Task: estimate the HSE06 at r2SCAN's lattice result for N on O's site next to interstitial H in cubic Sc2O3 [Ia-3] (charge 0, C1 symmetry).
Answer: bond length H-N (at the defect) 1.025 Å and distance H···O (to the nearest acceptor that the defect's H faces) 1.927 Å

Q: What does HSE06-D3(BJ)//r2SCAN+rVV10 give for the reaction MoCl5 → MoCl4* + Cl* (dissociative adsorption) on monolayer h-BN (1.35 nm² cell)?
A: The calculated gap of the thin slab with its surface states (before the step) is 6.08 eV, the highest occupied level of the slab (before the step, relative to vacuum) is -7.00 eV and the lowest unoccupied level of the slab (before the step, relative to vacuum) is -0.92 eV.

Q: What does transition-state theory on rev-vdW-DF2//r2SCAN+rVV10 give for the reaction [O]* + MoCl5 → Cl* + [O]MoCl4 at a full inhibitor layer of butanoic acid (bound by nPrCOOH → C4H7O* + O* + ½ H2; 4.0 per nm²) on bare W(110) slab (1.48 nm² cell, gas at 10 Pa) (remark: not checked against measurements; an unconfirmed saddle; with estimated vibrations)?
A: The Arrhenius activation energy of the reaction from the adsorbed state (400 °C) is 0.17 eV, the log10 of the rate constant of the reaction from the adsorbed state in s⁻¹ (400 °C) is 12.0 and the log10 of the reaction probability per collision (400 °C) is -5.2.

Task: estimate the ωB97X-D3(BJ) result for gaseous SiEt2Cl2⁺ (doublet, cation of: dichlorodiethylsilane).
Answer: Cl-Si-Cl angle 114 degrees

Q: What does r2SCAN with semicore states give for an O atom (bonded to 2 In and 2 Ga at 1.83 to 2.30 Å) in amorphous In-Ga-Zn-O (In:Ga:Zn = 1:3:2) (defect-free, quenched sample 5) (remark: such values missed their lab check; a learned potential made the glass)?
A: The quadrupole coupling C_Q of ¹⁷O is 1.50 MHz.

Q: What does r2SCAN-D4//ωB97X-D3(BJ) give for the gas-phase ion-pair formation e⁻ + SnBrI3 → SnI3⁺ + Br⁻ + e⁻ (remark: not checked against measurements)?
A: The thermochemical threshold energy at 0 K is 7.24 eV.

Task: estimate the r2SCAN ΔSCF on r2SCAN+rVV10 geometries result for an O atom (in C2H4O2; bonded to H and C) of reacted acetic acid (inserted into a surface Si-Si bond) on NH2- and H-passivated Si(100)-2×1 (one of each per dimer, NH2 lining one side of the row and H the other) (coverage 0.85 per nm²) (remark: not checked against measurements; other products may be lower).
Answer: core-level O 1s binding-energy shift (relative to O bonded to H and C in gaseous AcOH) -3.26 eV, initial-state part of the O 1s shift (relative to O bonded to H and C in gaseous AcOH) -0.96 eV and final-state (screening) part of the O 1s shift (relative to O bonded to H and C in gaseous AcOH) -2.30 eV

Task: estimate the DFT (LDA) result for a superlattice of alternating rutile TiO2 and ZrO2 layers in the (110) orientation (2 and 1 cation planes in turn, stress-free, space group P-1, the ideal rutile cell's axes a ≤ b) (remark: not checked against measurements; the rutile cell can't hold a distortion that may lower it).
Answer: lattice constant a 4.658 Å, lattice constant b 4.673 Å, lattice constant c 3.047 Å, volume per formula unit 33.15 Å³ and largest deviation of a cell angle from 90° 1.4 degrees

Task: estimate the a collision-limit estimate on r2SCAN-D4//PBE0-D3(BJ) result for the gas-phase reaction TeCl(OSiMe3) → TeCl + OSiMe3 (remark: not checked against measurements; spin-orbit coupling is treated only roughly).
Answer: log10 of an upper bound on the high-pressure rate constant in s⁻¹ (200 °C) -10.5, log10 of an upper bound on the high-pressure rate constant in s⁻¹ (300 °C) -5.4 and log10 of an upper bound on the high-pressure rate constant in s⁻¹ (400 °C) -1.9

Task: estimate the HSE06 ΔSCF on r2SCAN+rVV10 geometries result for a surface Ga atom (bonded to 4 O, and to N of the adsorbate; 2.3 Å below the adsorbate-free surface's top heavy atom) beside intact adsorbed HNMe2 on a-InGaZnO4 with OH coverage of 6.9 nm⁻² (coverage 0.86 per nm²) (remark: its lab check passed, but had no case like this; one small patch, and a learned potential made the glass; the surface is metastable, as it has a lower form; its calibration, in a metal, may not carry over).
Answer: core-level Ga 2p3/2 binding energy (from the vacuum level of the adsorbate-free surface, calibrated to one measured line) 1122.34 eV

Task: estimate the r2SCAN+rVV10 result for the reaction ZnEt* → Zn* + Et* (further dissociation; following ZnEt2 → ZnEt* + Et*; the grafted Zn is bonded to three Ru of the surface) on uncovered Ru(0001) surface (1.01 nm² cell) (remark: not checked against measurements).
Answer: reaction energy -0.11 eV and reaction energy (to the product, at the best site found) -0.26 eV

Task: estimate the PBEsol on r2SCAN geometries result for a struck O lattice atom in MgO [Fm-3m, No. 225] (bonded to 6 Mg, 184-atom cell at 0 K, kicked along [-0.38 0.53 1], 33° from pointing at a bonded neighbour, on a line that passes 1.1 Å from the Mg atom 1.8 Å ahead, one trajectory after a recoil of 35.7 eV) (remark: not checked against measurements).
Answer: potential energy over the perfect crystal's (at the trajectory's highest frame) 26.02 eV

Q: What does r2SCAN+rVV10 give for atomic Cl adsorbed on InP(100)-(2×2), ending in P dimers with one H each (coverage 0.72 per nm²) (remark: a self-trapped state could be lower; the gap nearly closes, so it's sensitive to the cell and method)?
A: The shortest bond from adsorbate Cl to surface In is 2.74 Å.

Q: What does DLPNO-CCSD(T)/CBS//B3LYP-D4 plus ωB97M-V/SMD solvation give for aqueous Si–Si hydrolysis of the silicon model cluster SiH2(OH)–SiH2F (3 further explicit waters, in pure water, associative path) (remark: this method missed its lab check)?
A: The Gibbs energy of the reactant complex relative to the separated reactants (25 °C) is 18.1 kJ/mol, the Gibbs energy of the first transition state relative to the separated reactants (Si-O forms and 2 H transfers, 25 °C) is 90.0 kJ/mol, the Gibbs energy of the intermediate relative to the separated reactants (adduct, 25 °C) is 85.7 kJ/mol, the Gibbs energy of the second transition state relative to the separated reactants (Si-Si breaks and 2 H transfers, 25 °C) is 117.3 kJ/mol and the Gibbs energy of the product complex relative to the separated reactants (25 °C) is -99.0 kJ/mol.

Task: estimate the PBE0-D3(BJ)/SMD//B3LYP-D4 result for the aqueous cleavage of the Si-Cl bond of Si(OSiH3)2(OH)-Cl (a cluster model of SiO2 with leftover Cl) by water (helped by HF) (3 further explicit waters, etchant at 1 mol/L, associative path) (remark: this method missed its lab check; the change with temperature is unreliable).
Answer: log10 of the Eyring rate per bond in s⁻¹ (80 °C, 1 mol/L of etchant) 3.5

Q: What does HSE06-D3(BJ)//r2SCAN+rVV10 give for (diethylamino)trimethylsilane adsorbed on amorphous Al2O3 with 7.2×10¹⁴ OH/cm² (1.11 nm² cell) (remark: not checked against measurements; one patch of a glass that a learned potential made; the slab has a lower form)?
A: The molecular adsorption energy (negative if bound) is -1.19 eV.

Task: estimate the ωB97M-V//ωB97X-D3(BJ) result for SiH3O elimination from gaseous SiCl(OSiH3)⁺ yielding SiCl⁺ (remark: not checked against measurements).
Answer: dissociation energy at 0 K 3.51 eV

Task: estimate the DFT-PBEsol result for off-center H on the Si site in VSi2 [P6222, No. 180] (remark: not checked against measurements).
Answer: formation energy relative to that of H's most stable site (extreme V-rich limit, where a native defect costs no energy) 0.60 eV, formation energy relative to that of H's most stable site (extreme Si-rich limit, where a native defect costs no energy) 2.82 eV and formation energy relative to that of H's most stable site (chemical potentials midway between their two extremes) 1.48 eV

Task: estimate the PBE0-D3(BJ)//ωB97X-D3(BJ) result for the gas-phase ion-pair formation e⁻ + TaF5(PMe3) → TaF4(PMe3)⁺ + F⁻ + e⁻ (remark: not checked against measurements).
Answer: thermochemical threshold energy at 0 K 8.82 eV

Task: estimate the PW6B95-D3(BJ)//ωB97X-D3(BJ) result for the product-complex minimum on the gas-phase potential energy surface for CH3CH2OH + Si(O)(OSiH3)3 → CH2CH2OH + Si(OH)(OSiH3)3 (doublet; second reactant: a molecular model of a non-bridging oxygen, which is an Si-O radical; surface modeled: silica) (remark: not checked against measurements).
Answer: enthalpy at 298 K relative to the separated reactants -113.2 kJ/mol

Task: estimate the ωB97M-V//ωB97X-D3(BJ) result for gaseous Hf(NEtMe)2 (name: bis(ethylmethylamido)hafnium) (remark: not checked against measurements).
Answer: vertical ionization energy 6.10 eV and adiabatic ionization energy (the cation is rearranged) 5.32 eV

Task: estimate the r2SCAN-D4//ωB97X-D3(BJ) result for the reaction OsOF(g) + e⁻ → OsO⁺(g) + F(g) + 2e⁻ (remark: not checked against measurements; a ground state's spin is unsure).
Answer: thermochemical threshold energy at 0 K 14.04 eV

Q: What does a collision-limit estimate on CCSD(T)//PBE0-D3(BJ) give for the gas-phase reaction Co(acac)(C2H4)2 → Co(acac)(C2H4) + C2H4 (acac: acetylacetonato) (remark: not checked against measurements; a ground state's spin is unsure; at the collision or kT/h limit)?
A: The log10 of an upper bound on the high-pressure rate constant in s⁻¹ (400 °C) is 13.1.

Q: What does DFT (r2SCAN) give for interstitial H in zinc-blende GaAs [F-43m] (charge +1, C3v symmetry, atom: the defect's H, with 1 As and 1 Ga as neighbours)?
A: The bond angle As-H-Ga is 179 degrees.

Task: estimate the rev-vdW-DF2 result for the reaction Ti(N(CH3)2)2(C2H4)Cl* → Ti(N(CH3)2)2Cl* + C2H4* on Al-terminated Al3Ti(110) (remark: this method missed its lab check; DFT didn't follow the whole path).
Answer: activation barrier from the adsorbed reactant 0.61 eV

Q: What does r2SCAN+rVV10 give for anatase TiO2:La,Mo (2 La and 1 Mo at Ti sites, 8-formula-unit cell) (lowest arrangement found, stress-free) (remark: this method missed its lab check; the rutile cell is partly reconstructed; the anatase cell is probably only metastable; the anatase cell is partly reconstructed; these methods wrongly put other TiO2 phases below rutile)?
A: The energy relative to the rutile phase is -135.0 meV per formula unit.

Task: estimate the rev-vdW-DF2 result for NH2 overlayer on Cu(111) (0.9 nm² cell).
Answer: mean formation energy per adsorbate (1.1 per nm², against NH3(g) and H2(g)) 0.07 eV, mean formation energy per adsorbate (4.4 per nm², against NH3(g) and H2(g)) 0.06 eV, mean formation energy per adsorbate (6.7 per nm², against NH3(g) and H2(g)) 0.08 eV, mean formation energy per adsorbate (8.9 per nm², against NH3(g) and H2(g)) 0.06 eV, mean formation energy per adsorbate (11.1 per nm², against NH3(g) and H2(g)) 0.37 eV and mean formation energy per adsorbate (13.3 per nm², against NH3(g) and H2(g)) 0.53 eV

Q: What does LAK on r2SCAN geometries give for a Zn atom (neighbours O at 1.92, 1.99 and 2.04 Å; nearest metal Ga at 2.54 Å; 1.7 Å from the defect) at an O vacancy holding one H (charge 0; as H on metal; the missing O was bonded to 1 Ga and 2 Zn; nearest metals Ga at 1.6 Å, Zn at 1.7 Å, Zn at 2.3 Å, Ga at 3.2 Å and Ga at 3.4 Å) in a-GaZnO (Ga:Zn = 1:1) (remark: not checked against measurements; a learned potential made the glass; the isotropic part lacks core polarization; this form is never the stable one in HSE06)?
A: The isotropic ⁶⁷Zn hyperfine coupling is 361 MHz, the principal ⁶⁷Zn hyperfine value (smallest in size) is 346 MHz, the principal ⁶⁷Zn hyperfine value (middle in size) is 349 MHz and the principal ⁶⁷Zn hyperfine value (largest in size) is 387 MHz.

Q: What does HSE06+D3(BJ)//r2SCAN+rVV10 give for a 4-atom Ir cluster on bare monoclinic HfO2(-111) (unreacted with the surface) (remark: the same calculation in r2SCAN+rVV10 missed its lab check)?
A: The energy of the heaped or upright form less the flat-lying form is -0.48 eV.

Task: estimate the dielectric-dependent range-separated hybrid r2SCAN result for a vacancy of Zr in free-standing monolayer 1T-ZrSe2 (remark: such values missed their lab check).
Answer: transition level above valence band (+2/0) 0.21 eV, transition level below conduction band (+2/0) 1.62 eV, transition level relative to the vacuum level (+2/0) -6.29 eV, transition level above valence band (0/-2) 1.20 eV, transition level below conduction band (0/-2) 0.62 eV and transition level relative to the vacuum level (0/-2) -5.29 eV

Task: estimate the HSE06 on r2SCAN geometries result for an O atom (bonded to 2 In and 1 Zn at 1.92 to 2.14 Å) in amorphous In-Ga-Zn-O (In:Ga:Zn = 3:1:1) (defect-free, quenched sample 1) (remark: such values missed their lab check; a learned potential made the glass; the sign means little, as η is near 1).
Answer: quadrupole coupling C_Q of ¹⁷O 4.93 MHz

Task: estimate the PBE0-D3(BJ) result for gaseous TeH(nPr).
Answer: dipole moment 1.47 D, HOMO energy -6.08 eV, calculated HOMO-LUMO gap 5.40 eV, zero-point energy 264.0 kJ/mol, standard entropy at 298 K 342 J/(mol K) and harmonic wavenumber of the strongest infrared band 2148 cm-1